Computed values

PBEsol predicts that MgPb4SeTe4 (I4/mmm) (lattice parameters set to Pb4CdSeTe4 values) has a lowest photon energy hν with α ≥ 10 μm⁻¹ of 1.233 eV, a reflectance R at λ = 589 nm of 63.41 %, an optical constant n at 589 nm of 5.308, an absorption index k at 589 nm of 4.271, an optical constant n at 193 nm of 1.448 and an absorption index k at 193 nm of 1.781.